Fm-3m Au(111)/Pna21 BeSiN2(010) by r2SCAN+rVV10 => d_min (film–substrate) 2.27 angstrom, interface dipole 0.391 eV
Imm2 Cu2SnTe3(010) on P41212 TeO2(101) by r2SCAN+rVV10 (remark: this method failed a lab check: work of separation) => W_sep 0.255 J/m2
Pcca BiGaO3(001) on Fm-3m LuN(100) by r2SCAN+rVV10 with HSE06 band edges => valence-band edge of the film above that of the substrate -2.01 eV, conduction-band edge of the film above that of the substrate -0.130 eV
Fm-3m YN(100)/I4/mmm Ca2ZnN2(001) heterostructure, coincidence cell 2 by r2SCAN+rVV10 with HSE06 band edges => valence-band edge of the film above that of the substrate 0.0866 eV, conduction-band edge of the film above that of the substrate -0.447 eV
Cd/SiGe(110) metal-semiconductor junction by r2SCAN => interfacial energy 0.732 J/m2
Fm-3m YH2(111) on P4/nmm SnO(001) by r2SCAN+rVV10 => d_min (film–substrate) 2.83 angstrom, interface dipole -1.02 eV
P-3m1 Co2AlSi2(0001)/P63/mmc Ti(0001) by r2SCAN+rVV10 => W_sep 4.33 J/m2, d_min (film–substrate) 2.47 angstrom, ΔΦ (film relative to the substrate) 0.406 eV
P-3m1 MgBr2(0001)/P4mm BaTiO3(100) by r2SCAN+rVV10 => W_sep 0.274 J/m2, d_min (film–substrate) 3.16 angstrom, interface dipole -0.244 eV
TlIn3Se4 in I422 by r2SCAN => K0 28 GPa
P63/mmc C(0001)/R-3 CaPdF6(01-12) by r2SCAN+rVV10 (remark: this method failed a lab check: work of separation) => W_sep 0.258 J/m2
P4/mmm TiAl(110)/Im-3m W(110), coincidence cell 4 by r2SCAN+rVV10 => W_sep 4.49 J/m2, d_min (film–substrate) 2.59 angstrom, ΔΦ (film relative to the substrate) -0.796 eV
Fm-3m CaS(100)/R-3m CaUO4(01-12) heterostructure by r2SCAN+rVV10 with HSE06 band edges => valence-band edge of the film above that of the substrate 1.97 eV, conduction-band edge of the film above that of the substrate 1.78 eV
R3m NiS(10-11)/P42/m La2Pd2O5(110) by r2SCAN+rVV10 (remark: this method failed a lab check: work of separation) => W_sep 1.35 J/m2
P4/nmm SrTiN2(001)/Pnma BiCuS2(001) by r2SCAN+rVV10 => W_sep 0.835 J/m2, d_min (film–substrate) 1.93 angstrom, interface dipole -2.18 eV
F-43m GaP(100)/Pbcn Rh2O3(100) by r2SCAN+rVV10 => W_sep 2.55 J/m2, d_min (film–substrate) 2.04 angstrom, interface dipole -0.127 eV
MgWRh2 in P4/mmm by r2SCAN => calculated density 11.65 g cm⁻³, formation energy with respect to competing phases 51 meV atom⁻¹, E_coh 5.47 eV/atom, electronic DOS g(EF) 0.55 per eV per atom